{"formula": "AuSe4W2", "sg": "Fd-3m, #227", "xc": "HSE06 hybrid DFT", "enthalpy of formation [eV per atom]": 0.14}